Calculated properties

compound & system & method & remark & result \\
\hline
interstitial In atom in the vicinity of the a-Al$_2$O$_3$/a-InGa$_3$Zn$_2$O$_8$ interface & 2.8 Å into the amorphous InGa3Zn2O8 from interface 1, bonded to 6 O at charge +3, bonded to 1 Ga + 3 O at charge +1 & HSE06 & one site in one model; one charge is only metastable; the glass itself may hold the carrier; includes a wider rearrangement of the stack; not converged with the cell's size; this method missed its lab check & transition level above valence band of amorphous InGa3Zn2O8 (+3/+2) 2.98 eV; transition level below conduction band of amorphous InGa3Zn2O8 (+3/+2) -0.12 eV; transition level above valence band of amorphous Al2O3 (+3/+2) 2.74 eV; transition level below conduction band of amorphous Al2O3 (+3/+2) 2.70 eV \\
In on Hf's site near the interface of amorphous HfO2 on amorphous InGa3Zn2O8 & 5.7 Å into the amorphous HfO2 from interface 1, at a site bonded to 7 O & r2SCAN & one site in one model; the glass itself may hold the carrier; involves a charge at which the stack's own anions bond to each other; the same calculation in HSE06 missed its lab check & transition level above valence band of amorphous InGa3Zn2O8 (+1/-1) 0.71 eV \\